DFT results

r2SCAN gives O trapped at a vacancy of Ta in TaSi2 in P6222 (O next to 3 Si) a vibrational energy ħω of O in the fixed host (lowest of three modes) of 44 meV, a vibrational energy ħω of O in the fixed host (middle of three modes) of 55 meV and a vibrational energy ħω of O in the fixed host (highest of three modes) of 66 meV.